SiH3N(CH3)2* dissociating to SiH2N(CH3)2* + H* on Co/Si-terminated CoSi(100) at 0.6 iPr-dad/nm², 1.56 nm² cell, iPr-dad: 1,4-diisopropyl-1,4-diazabutadiene / RPBE//rev-vdW-DF2 (remark: the top lies below the separated reactants or products) / TS energy vs. gas-phase reactant: -0.65 eV